Simulation summary

With DFT-r2SCAN, we obtain for ScMn₂BC [No. 63] a partial DOS of Sc 3d states at E_F per eV and Sc atom of 0.25, a partial DOS of Mn 3d states at E_F per eV and Mn atom of 0.67, a partial DOS of B 2p states at E_F per eV and B atom of 0.20 and a partial DOS of C 2p states at E_F per eV and C atom of 0.14.

With DFT-r2SCAN, we obtain for ZrAsS [No. 71] a partial DOS of Zr 4d states at E_F per eV and Zr atom of 0.34, a partial DOS of As 4s states at E_F per eV and As atom of 0.006, a partial DOS of As 4p states at E_F per eV and As atom of 0.16 and a partial DOS of S 3p states at E_F per eV and S atom of 0.067.

With DFT-r2SCAN, we obtain for La₂Ni₄AuP₃ [No. 115] a partial DOS of La 5d states at E_F per eV and La atom of 0.44, a partial DOS of La 4f states at E_F per eV and La atom of 0.087, a partial DOS of Ni 3d states at E_F per eV and Ni atom of 0.64, a partial DOS of Au 5d states at E_F per eV and Au atom of 0.098 and a partial DOS of P 3p states at E_F per eV and P atom of 0.34.

Calculations on W₄Mn [No. 87] with DFT-r2SCAN yield a partial DOS of W 5d states at E_F per eV and W atom of 0.68 and a partial DOS of Mn 3d states at E_F per eV and Mn atom of 1.02.

With DFT-r2SCAN, we obtain for SrPd₄Bi [No. 216] a partial DOS of Sr 4d states at E_F per eV and Sr atom of 0.32, a partial DOS of Pd 4d states at E_F per eV and Pd atom of 0.89, a partial DOS of Bi 6s states at E_F per eV and Bi atom of 0.036 and a partial DOS of Bi 6p states at E_F per eV and Bi atom of 1.17.

With DFT-r2SCAN, we obtain for CrCo5As [P4/mmm] a partial DOS of Cr 3d states at E_F per eV and Cr atom of 0.29, a partial DOS of Co 3d states at E_F per eV and Co atom of 1.00, a partial DOS of As 4s states at E_F per eV and As atom of 0.018 and a partial DOS of As 4p states at E_F per eV and As atom of 0.071.

Calculations on MgZr₂Pd₂Zn₂ [No. 12] with DFT-r2SCAN yield a partial DOS of Zr 4d states at E_F per eV and Zr atom of 1.20, a partial DOS of Pd 4d states at E_F per eV and Pd atom of 0.16 and a partial DOS of Zn 3d states at E_F per eV and Zn atom of 0.013.

With DFT-r2SCAN, we obtain for Pt₅Zn₂Ga [No. 55] a partial DOS of Pt 5d states at E_F per eV and Pt atom of 0.47, a partial DOS of Zn 3d states at E_F per eV and Zn atom of 0.011, a partial DOS of Ga 4s states at E_F per eV and Ga atom of 0.035 and a partial DOS of Ga 4p states at E_F per eV and Ga atom of 0.27.